Q: What does PBE give for dicobalt phosphide (Co2P) (Fm-3m, No. 225) (+0.75% isotropic strain within the (001) plane)?
A: The calculated band gap is 0.00 eV.

Q: What does HSE06 give for Al1 In1 N3 Sc1 (Cm, No. 8)?
A: The calculated band gap is 2.87 eV.